| crystal | system | functional | remark | Δφbn (positive if EWF rises) [eV] |
|---|---|---|---|---|
| F on O's site in a stack of monoclinic HfO₂(010) between TiN(001) electrodes | distance to the outermost electrode plane 4.4 Å, interface 1, in HfO₂ (monoclinic), coordination 3 Hf, sheet density 9.4×10¹³ cm⁻² | LAK | one site in one model; includes another atom's leaving its site; includes a wider rearrangement of the stack; another form of the defect shifts it differently; only its sign was checked against measurements | 0.12 |